DFT results

| formula | symmetry | functional | hyperbolic bandwidth [eV] | average imaginary part of the interband relative permittivity (800–2500 nm) |
|---|---|---|---|---|
| tetragonal Au1 Hf2 Zn1 | #123 | r2SCAN | 0.00 | 30 |
| orthorhombic Au1 Ba3 Pd1 | #38 | r2SCAN | 0.00 | 25 |
| ScMg3Ag | C2/m | r2SCAN | 0.00 | 45 |
| monoclinic Pd2 Zn3 Zr2 | #12 | r2SCAN | 0.00 | 41 |
| monoclinic Al8 Pd2 Sr1 | #12 | r2SCAN | 0.00 | 38 |
| monoclinic Ge2 Sr3 Zn4 | #12 | r2SCAN | 0.00 | 17 |
| BaAg2In10 | Fmmm | r2SCAN | 0.00 | 75 |
| Ca2AuZn2 | C2/m | r2SCAN | 0.00 | 42 |
| monoclinic Sc1 Y1 Zn3 | #12 | r2SCAN | 0.00 | 48 |
| NaMg4Pd5 | P4/mmm | r2SCAN | 0.00 | 33 |
| monoclinic Ag5 Al4 Zn2 | #12 | r2SCAN | 0.00 | 47 |
| hexagonal Al3 La1 Pt2 | #191 | r2SCAN | 0.00 | 19 |
| tetragonal Cu2 Sr1 Zn2 | #139 | r2SCAN | 0.00 | 36 |
| monoclinic Ag1 Al6 Ca2 | #12 | r2SCAN | 0.00 | 43 |
| orthorhombic Ba1 In2 Pd1 | #63 | r2SCAN | 0.00 | 32 |
| monoclinic Ag2 Ga3 Zn2 | #12 | r2SCAN | 0.00 | 63 |
| FeIr2Al4 | R-3m | r2SCAN | 0.00 | 35 |
| triclinic Nb2 Ta2 Ti4 W1 | #2 | r2SCAN | 0.00 | 57 |
| Mg4AgGa | C2/m | r2SCAN | 0.00 | 50 |
| tetragonal Ni2 Pt1 Rh5 | #139 | r2SCAN | 0.00 | 71 |
| CaLaPt2P2 | P-3m1 | r2SCAN | 0.28 | 22 |
| rhombohedral Mg4 N8 Ta3 Zr1 | #166 | r2SCAN | 0.75 | 2.6 |
| monoclinic Ni3 Pd1 Se8 | #12 | r2SCAN+rVV10 | 0.00 | 23 |
| hexagonal Fe6 Ge6 Mn1 | #191 | r2SCAN | 0.00 | 38 |
| D023 Cu3Zn | I4/mmm | r2SCAN | 0.00 | 35 |
| tetragonal Ag1 Mg5 Zn4 | #123 | r2SCAN | 0.00 | 63 |
| Y2NiPdC | P4/mmm | r2SCAN | 0.00 | 20 |
| tetragonal Au4 Ga3 Sb1 Sr2 | #115 | r2SCAN | 0.00 | 35 |
| SrCu2Al2 | I4/mmm | r2SCAN | 0.00 | 25 |
| hexagonal Pt1 Zn5 | #189 | r2SCAN | 0.00 | 33 |
| hexagonal Ga3 Y1 | #194 | r2SCAN | 0.00 | 40 |
| tetragonal Ga2 Pt2 Y1 | #139 | r2SCAN | 0.00 | 36 |